Computed values

SrNi2P2 in I4/mmm, +2.4% biaxial strain in the (110) plane
functional: DFT-LDA
D(E) averaged from about 0.2 eV below to about 0.2 eV above EF: 0.655 states/eV per atom

monoclinic Co2Cu2Ni3 in Cm
functional: r²SCAN
D(E) averaged from about 0.2 eV below to about 0.2 eV above EF: 0.809 states/eV per atom
spin polarization P close to the Fermi level: -63.25 %
largest local magnetic moment (spin contribution): 2.006 μB

trigonal NiAl5 in P-3m1
functional: rev-vdW-DF2
D(E) averaged from about 0.2 eV below to about 0.2 eV above EF: 0.395 states/eV per atom

tetragonal Ti3Ni4 in I4/mmm, fixed Ti3Pd4 cell
functional: HSE12s
D(E) averaged from about 0.2 eV below to about 0.2 eV above EF: 0.643 states/eV per atom